DFT results

Within PBEsol ΔSCF on r2SCAN+rVV10 geometries, a surface Ta atom (bonded to 5 N, and to O and N of the adsorbate; 0.2 Å below the adsorbate-free surface's top heavy atom) beside intact adsorbed N2O on clean, distorted cubic TaN(100) surface (adsorbate coverage of 0.65 per nm²) (remark: its lab check passed, but had no case like this; the thin slab distorts; the surface is metastable, as it has a lower form; the slab is probably too thin, so it may be 0.4 eV off; at best metastable, as a reacted form is lower) is found to have a XPS chemical shift of Ta 4f7/2 from the substrate component of 0.53 eV. A Ta atom (bonded to 5 N, and to O of the surface) of intact adsorbed Ta(NMe2)5 on clean surface of InGaZnO4 in the amorphous phase (adsorbate coverage of 0.86 per nm²) was studied in HSE06 ΔSCF on r2SCAN+rVV10 geometries (remark: not checked against measurements; one small patch, and a learned potential made the glass; partly dissociated, with a bond stretched by over 18%; at best metastable, as a reacted form is lower; a bond of the surface opens; less sure for a transition metal in a compound), where its core-level Ta 4f7/2 binding-energy shift (relative to Ta bonded to 5 N in gaseous Ta(NMe2)5) equals 1.35 eV.